Calculated properties

Compound & Case & Theory & Remark & Total spin magnetic moment of the cell [μ_B] & Largest local magnetic moment (spin contribution) [μ_B] \\
\hline
langasite-type Ba3Fe3Si2NbO14 & Ga at the Si position (GaSi), 1 out of 4 & r2SCAN+rVV10 & not the ground state & 29 & 3.855 \\